First-principles data

RPBE//r2SCAN+rVV10 gives the reaction OH(surface) + HF(g) → F(surface) + H2O(g) on Si(111), with one OH on each top Si atom, after replacing 0.9 OH per nm² by F (1.15 nm² cell) (remark: r2SCAN+rVV10 missed its lab check on metals) a mean reaction energy (from zero up to this coverage) of -0.37 eV.
DFT-r2SCAN gives cobalt on the tantalum site in B-Ta2O5 in C2/c, No. 15 a Bader charge of the Co atom (defect charge +5) of 1.74 e, a Bader charge of the Co atom (defect charge 0) of 1.78 e and a Bader charge of the Co atom (defect charge -3) of 1.47 e.
HSE06-D3(BJ) on r2SCAN+rVV10 geometries predicts that a bilayer of GaSe-type Ga2SeTe (Te-Ga-Ga-Se from the bottom) on SnSe2 in AbC CaaC stacking (sites lettered from the bottom, anions in capitals, strained to a common lattice) (remark: not checked against measurements) has an electrostatic potential step (vacuum above minus below) of -293.3 mV.
DFT-r2SCAN predicts that an In atom (bonded to 6 O; to 5 O without the defect; 3.14 Å from the defect) at an O vacancy (charge +2; the missing O was bonded to 4 In; nearest metals In at 2.2 Å, In at 2.6 Å, In at 2.7 Å, In at 3.1 Å and In at 3.6 Å) in amorphous 3:1:1 indium-gallium-zinc oxide (remark: such values missed their lab check, which had only other elements; a learned potential made the glass) has a quadrupole coupling C_Q of ¹¹⁵In of -289 MHz and a field-gradient asymmetry η of 0.49.
HSE06 on r2SCAN geometries gives an H atom (neighbours Zn at 1.62 Å (which has 3 O), Zn at 1.70 Å (3 O); nearest O at 2.59 and 2.84 Å) at an O vacancy holding one H (charge 0; as H on metal; the missing O was bonded to 1 Ga and 2 Zn; nearest metals Zn at 1.6 Å, Ga at 1.9 Å, Zn at 1.9 Å, Ga at 3.3 Å and Ga at 3.4 Å) in Ga-Zn-O in the amorphous phase (Ga:Zn at. ratio 1:1) (remark: not checked against measurements; a learned potential made the glass; this form is never the stable one in HSE06) an isotropic ¹H hyperfine coupling of 156 MHz, a principal ¹H hyperfine value (smallest in size) of 152 MHz, a principal ¹H hyperfine value (middle in size) of 153 MHz and a principal ¹H hyperfine value (largest in size) of 163 MHz.
RPBE//rev-vdW-DF2 predicts that Pt(C2H5)F5* → PtF5* + C2H5* on Pt(111) (remark: this method puts whole depositions too far uphill) has a reaction energy (each species adsorbed separately) of 0.47 eV.
DFT-PBEsol gives a cluster of 4 Mg atoms on the clean W termination of WC(0001) (lowest form found, unreacted with the surface) (remark: the same calculation in r2SCAN+rVV10 missed its lab check; the program warned about an electronic state) an energy to detach one atom as an isolated adatom of 0.36 eV.
RPBE//rev-vdW-DF2 gives the elementary step Rh(CH2CHCH2)(CO)2* → Rh(CH2CHCH)(CO)2* + H* on CO-covered Rh(211) with 7.5 preadsorbed CO per nm² (1.07 nm² cell) (remark: the layer rearranges into a higher form than its reference, and a lower one may exist; the barrier may be too high, as the path starts above the reactants' lowest state; the reactant is unbound in this method, so this means little) an activation barrier from the adsorbed reactant of 0.94 eV.
DD-RSH-CAM gives nitrogen on the tellurium site in Mg3CdTe4 in P-43m, No. 215 (an ordered alloy) (remark: spin-orbit coupling matters here, and is left out; a lower state may be missing; this method missed its lab check) a transition level above valence band (+1/0) of 0.31 eV, a transition level below conduction band (+1/0) of 3.05 eV, a transition level above valence band (0/-1) of 0.90 eV and a transition level below conduction band (0/-1) of 2.46 eV.
PBEsol ΔSCF on r2SCAN+rVV10 geometries gives a surface Hf atom (bonded to 4 O and 2 F, and to O of the adsorbate; 1.0 Å below the adsorbate-free surface's top heavy atom; one of 2 alike) beside reacted Si(OEt)4 (split into C6H15O3Si (on Hf and O) and C2H5O (on Hf)) on fluorinated monoclinic HfO2(001), with 7.6 bridging F per nm² (coverage 0.95 per nm²) (remark: its lab check passed, but had no case like this; one of several forms of this termination; the surface is metastable, as it has a lower form; other products may be lower; less sure for a transition metal in a compound) a core-level Hf 4f7/2 binding-energy shift (relative to the substrate's own line) of 0.20 eV.
DD-r2SCAN gives antimony on the lanthanum site in hexagonal La2O3 (net spin 1 μB at charge -1 and 0 μB at charge -2, in a metastable form at charge -2) (remark: one charge is never the lowest (negative U); the host also self-traps holes; such barriers missed their lab check, and real ones can be far lower) a Marcus capture barrier (hole capture at charge -2) of 1.75 eV.
DFT-r2SCAN gives an O atom (bonded to 2 Ga and 1 Zn; 2.53 Å from the defect) at an O vacancy holding one H (charge -1; as H on metal; the missing O was bonded to 2 Ga and 1 Zn; nearest metals Ga at 1.4 Å, Ga at 2.1 Å, Zn at 2.6 Å, Ga at 2.9 Å and Ga at 3.1 Å) in amorphous In-Ga-Zn oxide (In:Ga:Zn = 1:2:1) (remark: not checked against measurements; a learned potential made the glass; it may ionize in a larger cell; metals trap two of the electrons, and in HSE06 such forms are almost never as stable as charge +1; without the cell's charged background, about 0.2 eV higher per unit of positive charge; with the core hole its sign may differ) an initial-state O 1s binding-energy shift (relative to its element's mean in the defect-free film) of -0.20 eV and an initial-state O 1s binding-energy shift (relative to the same atom without the defect) of -0.29 eV.
DFT-HSE06 gives silver on the hafnium site in HfZrO4 in Pc, No. 7 (polar orthorhombic phase, Hf and Zr in alternate (001) planes, charge +1, spin 1, about C1 symmetry, nucleus: O with 2 Zr at 2.10 to 2.11 Å, 1 O at 2.19 Å and 1 Hf at 2.67 Å, 4.67 Å from the atom with the most spin) (remark: a lower, rearranged state exists) an isotropic ¹⁷O hyperfine coupling a of -23.2 MHz, an axial ¹⁷O hyperfine coupling b (A∥ = a + 2b) of -46.4 MHz, a quadrupole coupling eQVzz/h of ¹⁷O of -9.95 MHz, a field-gradient asymmetry η of 0.24, a net spin on the atom (in its Voronoi cell) of 0.578 electrons and a net s spin on the atom (in its PAW sphere) of 0.010 electrons.
r2SCAN on HSE06 geometries gives Nb on Zr's site in monoclinic ZrO2 in P21/c (charge 0, spin 1/2, about C1 symmetry, nucleus: O with 1 Nb at 2.13 Å and 3 Zr at 2.16 to 2.27 Å, 2.13 Å from the atom with the most spin) (remark: in a test radical the isotropic part was over 25% off the all-electron value) an isotropic ¹⁷O hyperfine coupling a of -1.24 MHz and an axial ¹⁷O hyperfine coupling b (A∥ = a + 2b) of -2.80 MHz.
ωB97X-D3(BJ) gives the entrance-channel complex of the gas-phase WH(CH3)5 + BH3 → WH2(CH3)4 + BH2CH3 exchange reaction (singlet) a B-C distance (bond that the reaction forms) of 2.75 Å and a B-C Mayer bond order (bond that the reaction forms) of 0.02.
harmonic transition-state theory on optB88-vdW//rev-vdW-DF2 predicts that Al(C2H5)2Cl* → Al(C2H5)Cl* + C2H5* on Al-terminated Ni2Al3(10-11) (remark: the same calculation in rev-vdW-DF2 missed its lab check on barriers) has a log10 of the forward rate constant in s⁻¹ (200 °C) of 9.1, a log10 of the forward rate constant in s⁻¹ (300 °C) of 9.6, a log10 of the forward rate constant in s⁻¹ (400 °C) of 9.9, a log10 of the backward rate constant in s⁻¹ (300 °C, per site at unit coverages) of 7.2 and a log10 of the reaction probability per collision from the gas (300 °C) of 0.0.
r2SCAN with HSE06 band edges gives beryllium on the silicon site in Si2CN4 in Aea2, No. 41 (with the pure elements as reservoirs) (remark: not checked against measurements) a formation energy with Fermi level in mid gap of 1.64 eV and a most stable charge with Fermi level in mid gap of -2 e.
HSE06 on r2SCAN geometries predicts that a Zn atom (bonded to 4 O at 1.92 to 2.06 Å) in amorphous 2:1:3 indium-gallium-zinc oxide (defect-free, quenched sample 3) (remark: such values missed their lab check; a learned potential made the glass) has a quadrupole coupling C_Q of ⁶⁷Zn of 12.9 MHz.
r2SCAN+rVV10 on r2SCAN geometries gives one impact of a neutral 50 eV Ar atom on a-SiO2 with 1.4 free OH/nm² (incident at 55° from the normal, on a line that passes 1.36 Å from O 3.6 Å below the top and 1.60 Å from O 4.2 Å below the top, slab at 0 K, at the moment of the greatest force on the projectile) (remark: not checked against measurements; one trajectory, not a mean; a learned potential made the glass) a potential energy (relative to the slab at rest and the projectile far away) of 20.45 eV.
optB88-vdW on rev-vdW-DF2 geometries gives an ordered monolayer of the phosphonic acid C11H26NO3P (R-PO(OH)2 → RPO3H* + H*, R = 11-aminoundecyl, H* on a surface anion) on bare rutile SnO2(110) (2.33 molecules per nm², 1 per cell) (remark: not checked against measurements; sensitive to the slab's thickness; protons moved, so the layer isn't quite the equation's product) a reaction energy per molecule (from the uncoated surface and the gas, negative if favourable) of -5.02 eV.
ωB97M-V//r2SCAN+rVV10 predicts that the ligand transfer F* + AlCl3 → Cl* + AlFCl2, which hands Cl to the added Al atom (originally bonded to 5 F) on α-AlF3(01-12) with an added AlF3 monomer (1.92 nm² cell) (remark: not checked against measurements) has an adsorption energy before reaction (negative if bound) of -2.46 eV, a reaction energy (from the separated reactants to the separated products) of 0.06 eV, a reaction energy (from the separated reactants to the adsorbed products, before desorption) of -1.48 eV and a desorption energy of the gaseous product of 1.54 eV.
CCSD(T)//ωB97X-D3(BJ) predicts that the gas-phase dissociative ionization e⁻ + Ga(SiCl3)Cl2 → Ga(SiCl3)Cl + Cl⁺ + 2 e⁻ (remark: not checked against measurements) has a thermochemical threshold energy at 0 K of 17.13 eV.
DFT-HSE06 gives a complex of titanium on the silicon site and a silicon antisite on the carbon site in 4H-SiC in P6_3mc, No. 186 (4H polytype, charge +3, spin 1/2, on the quasi-cubic site of C and the quasi-cubic site of Si, about Cs symmetry, nucleus: Si with 4 C at 1.81 to 1.93 Å, 1 Ti at 2.29 Å and 3 Si at 2.41 to 2.45 Å, part of the defect, 2.29 Å from the atom with the most spin) (remark: the ground state is unsure) a net spin on the atom (in its Voronoi cell) of 0.003 electrons, a net p spin on the atom (in its PAW sphere) of -0.001 electrons and a net d spin on the atom (in its PAW sphere) of 0.001 electrons.
transition-state theory on r2SCAN+rVV10 gives the reaction Si-N + H2 → Si-H + H-N of one molecule with one Si-N bond in a-Si4O5N2 (at one 1.73 Å bond picked as typical, with the attacked Si bonded to 2 O and 2 N, and the leaving N to 3 Si at angles of 131° and 131° to the bond) (remark: not checked against measurements; a learned potential made the glass; may be several orders of magnitude too high; rough, as the saddle's unstable mode wasn't resolved; the attacked bond doesn't fully break; a higher saddle may lie on the way; no tunnelling or back reaction) a log10 of the rate constant in s⁻¹ (once the molecule is beside the bond, 25 °C) of -35.2 and a log10 of the rate per bond in s⁻¹ (in equilibrium with the gas at 1 bar, 25 °C) of -38.5.